First-principles data

DFT-PBEsol gives BeMgZn2S4 [P-42m] a hole mass (harmonic mean over directions) of 0.524 m_e, a shear modulus (Hill average) of 33.10 GPa, a Young's modulus (Hill average) of 86.84 GPa, a highest zone-centre vibration of the computed cell of 499.3 cm⁻¹, an energy of mixing from BeZn3S4 and BeMg3S4 in the P-43m structure of 8.382 meV/atom and a Poisson's ratio (Hill average) of 0.312.
r²SCAN+rVV10 predicts that Ca3Zn5O8 [P3m1] has a hole mass (harmonic mean over directions) of 1.306 m_e.
DFT-PBEsol predicts that tetragonal KRbMg2As2 [P4mm] has a hole mass (harmonic mean over directions) of 0.599 m_e, a shear modulus (Hill average) of 17.84 GPa, a Young's modulus (Hill average) of 43.78 GPa, an elastic constant C11 of 66.95 GPa and an elastic constant C12 of 8.46 GPa.
DFT-r2SCAN predicts that Sr2BiSbO6 [R-3] has a hole mass (harmonic mean over directions) of 1.058 m_e and a highest zone-centre vibration of the computed cell of 683.8 cm⁻¹.
r²SCAN+D3(BJ)-ATM predicts that monoclinic K2HgCl4 [C2/m] (remark: doubtful) has a hole mass (harmonic mean over directions) of 1.545 m_e.
TASK gives tetragonal LiCd2GaS4 [I-42m] a hole mass (harmonic mean over directions) of 0.618 m_e.
LAK predicts that rhombohedral GeHfO3 [R3m] has a hole mass (harmonic mean over directions) of 1.531 m_e.
r²SCAN+rVV10 predicts that Pb2CdO2ICl [Cm] has a hole mass (harmonic mean over directions) of 1.357 m_e, a highest zone-centre vibration of the computed cell of 450.7 cm⁻¹ and an energy of mixing from Pb2CdO2Cl2 and Pb2CdO2I2 in the C2/m structure of 12.32 meV/atom.
DFT-HSE06 gives LiK2BiF6 [R-3] (remark: doubtful) a hole mass (harmonic mean over directions) of 2.937 m_e.
DFT-r2SCAN predicts that monoclinic Cs2NaRhI4Br2 [C2/m] (remark: doubtful) has a hole mass (harmonic mean over directions) of 1.328 m_e.
r²SCAN+D4+SOC gives tetragonal Cs2ZnF4 [I4/mmm] (remark: doubtful) a hole mass (harmonic mean over directions) of 4.710 m_e.
DFT-PBEsol predicts that Cs2PbSe2O8 [R-3m] has a hole mass (harmonic mean over directions) of 2.728 m_e, a shear modulus (Hill average) of 13.71 GPa, a Young's modulus (Hill average) of 36.11 GPa, an elastic constant C11 of 54.38 GPa and an elastic constant C12 of 32.05 GPa.